Simulation summary

formula	space group	case	method	volume [Å³ per atom]
Al2BAs3	Imm2	-0.5% biaxial strain in the (100) plane	HSE	19
Sc2InN3 (scandium indium nitride)	P-3m1	pressure: 2 GPa	r²SCAN	12